DFT results

At the r2SCAN level, rhombohedral ZnSc2O4 in R3m shows a directionally averaged hole effective mass (harmonic mean) of 1.118 m_0.
According to r2SCAN, Ca2AuP in Fm-3m has a directionally averaged hole effective mass (harmonic mean) of 0.109 m_0, a Voigt–Reuss–Hill shear modulus of 33.48 GPa, a VRH Young's modulus of 84.52 GPa, an elastic modulus C11 of 135.8 GPa and an elastic modulus C12 of 20.89 GPa.